Task: estimate the DFT (r2SCAN) result for a Mg-on-Si substitution (Mg_Si) in Ni2Si (Pnma).
Answer: Bader charge on Mg 1.59 e, Mg magnetic moment 0 Bohr magnetons, relaxation volume 4.0 Å³, minimum Mg-Ni distance 2.41 Å and minimum Mg-Si distance 3.00 Å

Q: What does r2SCAN+rVV10 give for one Mg atom on a free-standing 1H-WSe2 monolayer with an Se tetravacancy, two adjacent sites vacant in both the top and bottom faces (at the relaxed adatom position)?
A: The Bader charge of Mg is 1.54 e, the μ_Mg (Hirshfeld) is 0.00 Bohr magnetons, the net spin moment is 0.0 Bohr magnetons, the shortest Mg-Se distance is 2.65 Å and the shortest Mg-W distance is 2.73 Å.

Task: estimate the DFT (r2SCAN) result for Mg on Ta's site in Ta4N3 (I4/mmm) (vacancy-ordered rock-salt structure, the lowest of the inequivalent sites).
Answer: Bader charge on Mg 1.71 e, Mg magnetic moment 0 Bohr magnetons, relaxation volume -0.8 Å³ and minimum Mg-N distance 2.15 Å

Q: What does DFT (r2SCAN) give for a defect pair of a Mg-on-Si substitution and a Ti-on-Si substitution (Mg_Si–Ti_Si) in beta-Si3N4 (charge -2, atom: Mg with 4 N at 1.94 to 1.95 Å, part of the defect)?
A: The ground-state q_Bader(Mg) is 1.61 e.

Q: What does DFT (r2SCAN) give for Mg diffusion via vacancies in TiRu (Pm-3m) (occupying the Ti lattice site, associated with a missing Ti atom)?
A: The Q_Bader(Mg), lowest-energy state is 1.58 e, the magnetic moment of Mg in the lowest-energy state is 0 Bohr magnetons, the relaxation volume in the lowest-energy state is -5.9 Å³, the d_min(Mg-Ru) in the lowest-energy configuration is 2.70 Å and the d_min(Mg-Ti) in the lowest-energy configuration is 3.01 Å.

Q: What does DFT (r2SCAN) give for a defect pair of a Mg-on-B substitution and a N vacancy defect (Mg_B–Vac_N) in BN (F-43m) (charge 0, atom: Mg with 3 N at 1.91 Å and 3 B at 2.36 Å, part of the defect) (remark: the vacancy's electrons may be shared out unevenly)?
A: The ground-state q_Bader(Mg) is 1.56 e.